[r²SCAN+rVV10//rev-vdW-DF2] reaction Rh(EtCp)(chd)* → Rh(cyclo[C(CHCH3)CHCHCHCH])(chd)* + H* on Rh(211) precovered with 11.2 H per nm², 1.78 nm² cell, chd: 1,3-cyclohexadiene (remark: the same calculation in rev-vdW-DF2 missed its lab check on clean surfaces' barriers; the slab's lower magnetic state isn't used): activation barrier from the adsorbed reactant = 0.50 eV, energy of the transition state relative to the gas-phase reactant = -3.07 eV
[optB88-vdW//rev-vdW-DF2] TaI₅* → TaI₄* + I* on TaSi₂(10-12), Si-terminated, 3.9 N(CH₃)₂ nm⁻² precoverage, in-plane cell area 1.53 nm² (remark: the same calculation in rev-vdW-DF2 missed its lab check on clean surfaces' barriers; an adsorbed state may be short-lived; it may split as it lands; the surface itself rearranges): activation barrier from the adsorbed reactant = 0.50 eV
[RPBE//rev-vdW-DF2] reaction Mo(CH2CHCH2)Cp(CO)2* → Mo(CH2CCH2)Cp(CO)2* + H* on Mo(321) precovered with 10.8 O per nm², in-plane cell area 1.67 nm² (remark: an adsorbed state may be short-lived; it may split as it lands; the reactant is unbound in this method, so this means little): activation barrier from the adsorbed reactant = 1.80 eV
[optB88-vdW//rev-vdW-DF2] reaction SiH₃CH₃* → CH₃* + SiH₃* on Si-terminated C54-TiSi₂(111) precovered with 4.4 CH₃CH(CH₃)O per nm², in-plane cell area 1.36 nm² (remark: the same calculation in rev-vdW-DF2 missed its lab check on clean surfaces' barriers; the surface itself rearranges; the layer rearranges into a lower form than its reference; an adsorbed state may be short-lived; the layer has a lower arrangement that the search missed; counts from the reactant's rearranged layer; the top may be too high, as its layer is in a higher form than the reactant's; the search may have missed a lower arrangement of the layer): activation barrier from the adsorbed reactant = 2.04 eV
[RPBE//rev-vdW-DF2] decomposition of surface-bound H₂ to 2 surface-bound hydrogen atoms on Ru(0001) already carrying 6.9 Cl per nm², in-plane cell area 1.02 nm²: activation barrier from the adsorbed reactant = 0.43 eV, reverse activation barrier from the separately adsorbed products = 0.65 eV
[r²SCAN+rVV10//rev-vdW-DF2] reaction Ir(C2H4)2(acac)* → Ir(C2H4)2* + acac* on Ir(111) precovered with 2.5 acac per nm², 1.61 nm² cell, acac: acetylacetonate (remark: the same calculation in rev-vdW-DF2 missed its lab check on clean surfaces' barriers; the barrier may be far too high, as the path may not begin at the reactant's lowest pose): activation barrier from the adsorbed reactant = 1.12 eV, energy of the transition state relative to the gas-phase reactant = 0.03 eV
[rev-vdW-DF2] reaction Ni(iPr-amd)2* → Ni(iPr-amd)* + iPr-amd* on Al/Ni-terminated NiAl(110) precovered with 1.8 CH3CH(CH2)CH3 per nm², 1.64 nm² cell, iPr-amd: N,N'-diisopropylacetamidinate (remark: this method missed its lab check on clean surfaces' barriers; the barrier may be far too high, as the path may not begin at the reactant's lowest pose; the surface itself rearranges; the layer rearranges into a higher form than its reference, and a lower one may exist): activation barrier from the adsorbed reactant = 1.56 eV
[rev-vdW-DF2] the reaction Al(Me-amd)(C2H5)2* → Al(C2H5)2* + Me-amd* on Al/Ru-terminated RuAl(110), Me-amd: N,N'-dimethylacetamidinate (remark: this method missed its lab check): activation barrier from the adsorbed reactant = 0.24 eV, energy of the transition state relative to the gas-phase reactant = -2.14 eV
[r²SCAN+rVV10//rev-vdW-DF2] cleavage of Ni(CH₂CHCH₂)₂* into Ni(CH₂CHCH₂)(CH₂CHCH)* and H* on NiSi(111) with Ni/Si termination and 2.6 preadsorbed H per nm², in-plane cell area 1.16 nm² (remark: the same calculation in rev-vdW-DF2 missed its lab check on clean surfaces' barriers; the layer rearranges into a higher form than its reference, and a lower one may exist): activation barrier from the adsorbed reactant = 0.82 eV, energy of the transition state relative to the gas-phase reactant = -1.76 eV
[optB88-vdW//rev-vdW-DF2] the reaction C2H5* → CH3* + CH2* on Mo/Si-terminated tetragonal MoSi2(110) (remark: the same calculation in rev-vdW-DF2 missed its lab check): activation barrier from the adsorbed reactant = 1.50 eV
[rev-vdW-DF2] decomposition of chemisorbed or physisorbed SiH₃I to surface-bound SiH₂I and H on Co/Si-terminated CoSi₂(110) (remark: this method missed its lab check; it probably has a faster way to split): activation barrier from the adsorbed reactant = 0.08 eV, energy of the transition state relative to the gas-phase reactant = -1.36 eV
[r²SCAN+rVV10//rev-vdW-DF2] reaction Cu(dmap)2* → Cu(dmap)* + dmap* on Al-terminated θ-CuAl2(001), dmap: 1-dimethylamino-2-propoxide (remark: the same calculation in rev-vdW-DF2 missed its lab check; a bond is so stretched that an adsorbate may be little more than its pieces): activation barrier from the adsorbed reactant = 0.24 eV